Simulation summary

| Formula | Symmetry | Theory | Result |
|---|---|---|---|
| ScAg3Al2 | P6_3/mmc | r²SCAN | nearest-neighbour Ag–Al distance 2.61 Å; first-neighbor distance r(Ag–Ag) 2.97 Å; nearest-neighbour Sc–Ag distance 2.97 Å |
| HfZrZn17 | R3m | r²SCAN | reflectivity (450 nm) 56 %; reflectivity (550 nm) 56 %; reflectivity (633 nm) 57 %; reflectivity (650 nm) 56 % |
| TaNb6Rh2 | C2/m | r²SCAN | plasma frequency 4.07 eV; square root of the mean-square Fermi velocity 3.87 ×10⁵ m/s; figure of merit ρ0λ 12.9 ×10⁻¹⁶ Ω m²; lowest plasma frequency ωp 3.97 eV; max. plasma freq. 4.12 eV; figure of merit ρλ along the optimal transport axis 12.3 ×10⁻¹⁶ Ω m² |
| Mg3IrGa3Ge2 | P-62m | r²SCAN | average QTAIM atomic volume of Mg 6.3 Å³; average QTAIM atomic volume of Ir 27.5 Å³; average QTAIM atomic volume of Ga 16.9 Å³; average QTAIM atomic volume of Ge 30.2 Å³ |